First-principles data

Crystal	Symmetry	Case	Method	Result	expt.
Fe4ZnSi3	Im-3m, #229	-	GGA-PBEsol	density 7.40 g/cc; energy above the convex hull of competing phases 71 meV atom⁻¹; electronic density of states at the Fermi level N(EF) 0.67 per eV per atom	-
Sr4ZnO5	Pmc21, #26	ISPIN = 1	r²SCAN	density 5.25 g/cc; atomization energy per atom 4.98 eV/atom	-
2H-Au	-	ISPIN = 1	r²SCAN+rVV10	density 18.96 g/cc; atomization energy per atom 3.81 eV/atom; electronic density of states at the Fermi level N(EF) 0.279 per eV per atom	Au (Fm-3m): density 19.3 g/cm³ (pure), cohesive energy 87.3 kcal/mol (0 K)
NiMnTi2N4	P4/mmm, #123	-	r²SCAN	density 5.95 g/cc; energy above the convex hull of competing phases 73 meV atom⁻¹; atomization energy per atom 5.62 eV/atom; electronic density of states at the Fermi level N(EF) 0.25 per eV per atom	-
MgTi3O4N2	P1, #1	-	r²SCAN	density 4.17 g/cc; energy above the convex hull of competing phases 88 meV atom⁻¹; atomization energy per atom 6.30 eV/atom	-
SrSc2TiS6	P-3m1, #164	-	r²SCAN	density 3.04 g/cc; energy above the convex hull of competing phases 165 meV atom⁻¹; atomization energy per atom 5.13 eV/atom	-
Mg7Mn4AlH24	P-42m, #111	-	r²SCAN	density 2.74 g/cc; energy above the convex hull of competing phases 28 meV atom⁻¹; atomization energy per atom 2.55 eV/atom	-
Ag3NiNbO5	P4mm, #99	-	r²SCAN+U	density 6.65 g/cc; energy above the convex hull of competing phases 244 meV atom⁻¹; electronic density of states at the Fermi level N(EF) 0.16 per eV per atom	-